Calculated properties

| Compound | Space group | System | Method | Remark | Result | measured |
|---|---|---|---|---|---|---|
| MgLi7 | No. 187 | zinc at the magnesium position, 1-in-6 replacement | r²SCAN | - | N(E) within ~0.4 eV of EF 0.413 states/eV per atom | - |
| defect chalcopyrite zinc thiogallate | - | cobalt at the gallium position (site 2 of 2), 1-in-10 replacement | PBEsol | - | cell parameter a 5.260 Å; relative change in volume per atom -0.650 % | - |
| InLiRbCsCl6 | No. 216 | titanium at the indium position, 1-in-4 replacement | PBEsol | - | cell parameter a 10.11 Å; average distance from the dopant site to its 6 nearest neighbors 2.416 Å; relative change in volume per atom -1.340 % | - |
| MoSi3C4 | P3m1 | neutral Si-on-Mo antisite, 32-atom cell, from the pure elements | r²SCAN | doubtful: it includes the strain energy of another functional's geometry | formation enthalpy -1.21 eV | - |
| FeCo2Pt | Pmmm | - | PBE | - | net magnetization 1.61 μ_B/atom | - |
| PdPtSi2(010) slab | No. 11 | 7.1 Å thin film | PBEsol | - | WF 4.87 eV | - |
| KCl (potassium chloride) | - | (110) surface, 13.3 Å thin film | HSE06@PBE | - | calculated minimum direct band gap 5.637 eV | bulk KCl (Fm-3m): band gap 8.4 eV (direct) |
| rhombohedral Sb | R-3m | Ge substituting for Sb, 3.12% Ge | PBE | - | cell parameter a 4.343 Å; c-axis lattice parameter 11.55 Å; average distance from the dopant site to its 3 nearest neighbors 2.803 Å; relative change in volume per atom -1.035 % | - |
| PtSnS4 | No. 10 | - | PBEsol | - | average electron effective mass 0.46 m0 | - |
| hexagonal perovskite rubidium nickel chloride | - | neutral nickel vacancy, relative to the pure elements, supercell of 30 atoms | PET-OMat-S (machine-learned potential) | - | formation enthalpy 1.81 eV | - |
| Pb4TeSSe2 | I4/mmm | - | PBE | doubtful: it includes the strain energy of another functional's geometry | E_mix (ref. Pb2SSe and Pb2TeSe, both P4/mmm) 7.420 meV/atom | - |
| B2 MnV(110) slab | - | 4.0 Å thin film | PBE | doubtful: it includes the strain energy of another functional's geometry | surface formation energy 3.19 J/m2 | - |